Calculated properties

Task: estimate the r2SCAN result for bradleyite (Na3Mg(CO3)(PO4)) (at 300 K).
Answer: Γ_4ph as a percentage of Γ_total for heat-carrying phonons 15 and wave-like tunneling share of κL in percent 27

Task: estimate the r2SCAN result for Mn2Ru(CN)6 (space group P-31m) (at 300 K).
Answer: Γ_4ph as a percentage of Γ_total for heat-carrying phonons 10 and wave-like tunneling share of κL in percent 8

Task: estimate the r2SCAN result for witherite (BaCO3) (at 300 K).
Answer: Γ_4ph as a percentage of Γ_total for heat-carrying phonons 9 and wave-like tunneling share of κL in percent 5

Q: What does r2SCAN give for orthorhombic Ba2(CO3)F2 (space group Pbcn) (at 300 K)?
A: The Γ_4ph as a percentage of Γ_total for heat-carrying phonons is 8 and the wave-like tunneling share of κL in percent is 20.

Q: What does r2SCAN give for orthorhombic Ba2BN2F (space group Pnma) (at 300 K)?
A: The Γ_4ph as a percentage of Γ_total for heat-carrying phonons is 11 and the wave-like tunneling share of κL in percent is 12.

Task: estimate the r2SCAN+U result for monoclinic RbWO(P2O7) (space group P21/c) (at 300 K).
Answer: Γ_4ph as a percentage of Γ_total for heat-carrying phonons 14 and wave-like tunneling share of κL in percent 32

Task: estimate the r2SCAN result for NaPO3NH3 (space group P63) (at 300 K).
Answer: Γ_4ph as a percentage of Γ_total for heat-carrying phonons 8 and wave-like tunneling share of κL in percent 10

Q: What does r2SCAN give for trigonal Na2SO3 (space group P-3) (at 300 K)?
A: The Γ_4ph as a percentage of Γ_total for heat-carrying phonons is 26 and the wave-like tunneling share of κL in percent is 31.